DFT results

We ran DD-r²SCANH on C10H6Tl2F4N4 [C2/m] (under 4 GPa pressure) and found that its computed band gap is 3.7 eV.
We ran DFT (LDA) on TaNb2WSe8 [Pmm2] and found that its computed band gap is 0.0 eV.
When Cd6MgZnS6Se2 [Fmm2] (biaxially strained by +3.6% in the (010) plane, cell otherwise fixed) is calculated with DFT-HSE06, the computed band gap is 1.8 eV.
When Nb2NiAl3 [P63/mmc] (ε_biax = -1.2% in the (10-10) plane) is calculated with DFT-r2SCAN, the computed band gap is 0.0 eV.